crystal, symmetry, system, functional, remark, result, lab value
CdI2-type HfS₂, -, -, HSE, -, theoretical band-gap energy 1.6 eV, band gap = 1.96 eV (indirect)
graphite (C), "P6₃/mmc, hexagonal", "neutral interstitial O, 36-atom host supercell, chemical potentials taken from the elemental phases", vdW-DF-cx, doubtful: it includes the strain energy of another functional's geometry, formation energy 1.9 eV, -
InGaP2, Pmn21, "(100) surface, 6.1 Å film", DFT-LDA, -, E_vac − E_VBM 5.7 eV, -
triclinic In₂Ga₅As₇, "P1, triclinic", "neutral In vacancy (site 2 of 2), 28-site supercell", GGA-PBE, doubtful, total spin magnetic moment of the cell 0.169 μB; maximum site-projected spin moment 0.014 μB, -
HfPtSSe3, P3m1, "I substituting for Se (site 1 of 3), 1 in 12", r2SCAN+rVV10, -, density of states N(E) averaged over approximately E_F ± 0.4 eV 0.214 states/eV per atom, -
TaCr2, P63/mmc, "(10-10) surface, 8.4 Å film", r²SCAN, doubtful, density of states N(E) averaged over approximately E_F ± 0.2 eV 1.172 states/eV per atom, -
Hf3ZrN4, Imm2, -, DFT-LDA, -, lattice constant a 3.111 angstrom; length of lattice vector b 10.73 angstrom; cell parameter along the c axis 5.390 angstrom; crystallographic density D_x 12.60 g/cc; nearest-neighbor distance averaged over all atoms 2.232 angstrom; shortest interatomic distance d_min 2.227 angstrom, -
3C-SiC, -, "Ga dopant on a Si site, 1 out of 27", GGA-PBEsol, -, substitution energy E_sub 2.8 eV, -
Ca3Ag2AuPSb2, Pm, -, GGA-PBEsol, -, atomic volume 22 Å³/atom, -
tetragonal HfZr₂TiO₈, "I4̄, tetragonal", "neutral Zr vacancy (4-fold site), 24-atom host supercell, chemical potentials taken from the elemental phases", GGA-PBEsol, -, formation energy 16.5 eV, -
hexagonal Hf₆FeGa₂, "P6̄2m, hexagonal", "neutral Ga-on-Hf antisite (13-fold site), 27-atom host supercell, chemical potentials taken from the elemental phases", GGA-PBEsol, -, formation energy 0.5 eV, -
rock-salt CaSe, "Fm3̄m, cubic", "Cu dopant on a Ca site, 1 out of 16", DFT-LDA, -, substitution energy E_sub 5.7 eV, -